Within HSE06, the H–Ti complex ($\mathrm{H_{i}}$–$\mathrm{Ti_{Si}}$) in β-Si$_3$N$_4$ (charge -2, spin 1/2, about Cs symmetry, nucleus: Si with 4 N at 1.67 to 1.82 Å and 1 H at 1.75 Å, 2.84 Å from the atom with the most spin, mean of 2 alike) is found to have a site spin magnetisation (Voronoi-cell integration) of 0.004 electrons, a N$_s$↑ − N$_s$↓ in the atom's PAW sphere of 0.001 electrons, a local p-channel spin population (PAW-sphere projection) of 0.002 electrons and a d contribution to the site's PAW-sphere spin magnetisation of 0.001 electrons. Within r2SCAN on HSE06 geometries, interstitial Pt in diamond cubic Si in Fd-3m (charge +1, spin 1/2, about C2h symmetry, nucleus: Si with 4 Si at 2.32 to 2.37 Å, 3.91 Å from the atom with the most spin, mean of 4 alike) (remark: probably depends on the cell's size) is found to have a site spin magnetisation (Voronoi-cell integration) of 0.014 electrons. The vacancy–Al complex ($\mathrm{Va_{C}}$–$\mathrm{Al_{Si}}$) in 4H-SiC in P6$_3$mc, hexagonal (4H polytype, charge 0, spin 1/2, on the hexagonal site of C and the quasi-cubic site of Si, about Cs symmetry, nucleus: Si with 4 C at 1.88 to 1.89 Å, 6.27 Å from the atom with the most spin, mean of 2 alike) was studied in DD-PBE0 on HSE06 geometries, where its site spin magnetisation (Voronoi-cell integration) equals 0.010 electrons. Si on Hf's site next to interstitial N in monoclinic HfO2 in P21/c (charge 0, spin 1/2, about C1 symmetry, nucleus: Si with 4 O at 1.68 to 1.85 Å and 1 N at 1.87 Å, part of the defect, 1.87 Å from the atom with the most spin) was studied in DD-PBE0 on HSE06 geometries (remark: this charge is never the stable one), where its site spin magnetisation (Voronoi-cell integration) equals -0.003 electrons.